Simulation summary

formula & symmetry & system & theory & remark & result \\
\hline
AlB2-type BaGa2 & P6/mmm & - & PET-OMat-S (machine-learned potential) & - & isotropic shear modulus μ (Hill approximation) 20.54 GPa; Hill-averaged Young's modulus 50.94 GPa; Poisson's ratio from the Hill-averaged bulk and shear moduli 0.240; vL (polycrystal) 3.397 km s⁻¹; transverse sound velocity vt of the polycrystalline aggregate 1.988 km s⁻¹; Debye temperature (elastic) 212.5 K \\
ordered Mg0.8Hg0.2O & Immm & - & LDA & - & Debye temperature (elastic) 548.6 K \\
GaSbSe2Te & R3m & - & LDA & - & lowest zone-center optical phonon frequency (negative if imaginary) 45.19 cm^-1 \\
RbSn2P3O12 & R-3 & - & r²SCAN & - & average electron effective mass 0.52 mₑ \\
OZn & F-43m & under biaxial strain of -3% in the (110) plane & Tersoff (force field) & - & E_strained − E_unstrained 4.939 meV atom⁻¹; ⟨σ∥⟩ (tension positive) -1.698 GPa \\
ZrTi3Te4P2 & - & sheet & GGA-PBE & - & near-Fermi-level density of states (DOS, window half-width ≈ 0.2 eV) 0.446 states/eV per atom \\
chalcopyrite AlLiTe2 & - & fixed LiGaTe2 cell & PET-OMat-S+D3(BJ) (machine-learned potential) & - & lowest zone-center optical phonon frequency (negative if imaginary) 48.39 cm^-1 \\
NbO8Ta2Ti & Imm2 & - & GGA-PBE & - & magnetic moment per atom 0.12 μ_B/atom \\
ordered ReS1.5Se0.5 & P3m1 & - & GGA-PBE & doubtful: it includes the strain energy of another functional's geometry & ΔHf -0.21 eV per atom \\
hexagonal ILiO3 & - & uniaxial [0001] strain of +3%, laterally clamped & GGA-PBEsol & - & nearest-neighbor distance averaged over all atoms 1.881 Å; shortest I–X distance (X in the first shell) 1.832 Å; maximum first-shell bond length around iodine 1.832 Å \\
GeN8Si4Sn & Pm & uniaxial strain ∥ [100]: +2.4% & PET-OMAD-S (machine-learned potential) & - & cell volume per atom 11.8 Å3/atom \\
gamma-CuI & - & under biaxial strain of -2% in the (111) plane & PET-MAD-S 1.6 (machine-learned potential) & - & E_strained − E_unstrained 5.856 meV atom⁻¹; ⟨σ∥⟩ (tension positive) -1.703 GPa \\
SnTe4Zr & P3m1 & under biaxial strain of +1.6% in the (0001) plane & revTPSS & - & near-Fermi-level density of states (DOS, window half-width ≈ 0.2 eV) 0.367 states/eV per atom \\
Mo6W & Fmmm & - & GGA-PBEsol & - & theoretical bandgap 0.00 eV \\
ordered In0.5Ga0.5N & Cm & uniaxial strain ∥ [001]: -1% & GGA-PBEsol & - & cell volume per atom 13.3 Å3/atom \\
ordered GaP0.75As0.25 & Cm & - & GGA-PBEsol & - & harmonic mean of the directional hole effective masses 0.175 mₑ \\